DFT results

Within LAK, GeSb2S4 in R3m is found to have a hole conductivity effective mass (directional harmonic mean) of 0.362 m_e.

rhombohedral CdZn2In2O6 in R3m, #160 was studied in GGA-PBE, where its hole conductivity effective mass (directional harmonic mean) equals 0.530 m_e.

Within PBE+D3(BJ), trigonal WMoS2Se2 in P3m1, #156 (under biaxial strain of -1.2% in the (0001) plane) (remark: doubtful: the gap is so narrow that the bands may be inverted) is found to have a hole conductivity effective mass (directional harmonic mean) of 0.788 m_e.

Pb2TiSnO6 in P4mm was studied in LDA, where its hole conductivity effective mass (directional harmonic mean) equals 0.659 m_e.

Within PBE+rVV10L, cubic ZnAl2S4 in Fd-3m, #227 (+0.8% uniaxial deformation along [110]) is found to have a hole conductivity effective mass (directional harmonic mean) of 0.638 m_e.

monoclinic Li2TaNbO6 in C2/m, #12 (-2.4% uniaxial deformation along [100]) was studied in GGA-PBEsol (remark: doubtful), where its hole conductivity effective mass (directional harmonic mean) equals 1.596 m_e.

Within r²SCAN, tetragonal Ba2TiSnO6 in P4/mmm, #123 (+2% uniaxial deformation along [001]) (remark: doubtful) is found to have a hole conductivity effective mass (directional harmonic mean) of 1.170 m_e.

tetragonal ScAlO3 in I4/mcm, #140 (under an applied pressure of 16 GPa) was studied in WC (remark: doubtful), where its hole conductivity effective mass (directional harmonic mean) equals 1.097 m_e.

Within r²SCAN, tetragonal ScInN2 in P4/mmm, #123 (+0.5% uniaxial deformation along [110]) (remark: doubtful) is found to have a hole conductivity effective mass (directional harmonic mean) of 0.599 m_e.

orthorhombic Ga2PAs in Cmm2, #35 (-1% uniaxial deformation along [100]) was studied in LDA, where its hole conductivity effective mass (directional harmonic mean) equals 0.139 m_e.

Within rev-vdW-DF2, monoclinic Sn4AsF4Cl in Cm, #8 (remark: doubtful) is found to have a hole conductivity effective mass (directional harmonic mean) of 0.439 m_e.

monoclinic SrC2N2S2 in C2/c, #15 (under biaxial strain of -3% in the (001) plane) was studied in GLLB-SC, where its hole conductivity effective mass (directional harmonic mean) equals 1.990 m_e.